[DFT (r2SCAN)] cubic Laves phase Al2Yb: average volume per atom = 20.0 Å³ per atom